Computed values

SrSn4Se5 (#71), -1% strain applied along the [010] axis; HISS; calculated bandgap energy: 0.54 eV
LiNa2SbSeS3 (#8); PBEsol; directionally averaged hole effective mass (harmonic mean): 0.918 mₑ
AuAgIn2O4 (#187), pressurized to 4 GPa; HISS; lowest zone-center optical phonon frequency (negative if imaginary): 30.09 cm-1
Ti2RuSi2 (#127); PET-OMat-S (machine-learned potential); B_0: 168 GPa